Compound  System  Method  Remark  Nuclear quadrupole coupling constant C_Q of ¹⁷O [MHz]  η (EFG)
amorphous In-Ga-Zn oxide (In:Ga:Zn = 1:3:2)  O atom (bonded to 1 In and 3 Zn; 3.70 Å from the defect) at interstitial H (charge +1; as a hydroxyl; nearest metals Zn at 2.5 Å, In at 2.7 Å, Zn at 2.8 Å, Ga at 3.0 Å and Zn at 3.0 Å)  r²SCAN  such values missed their lab check; a learned potential made the glass  2.38  0.21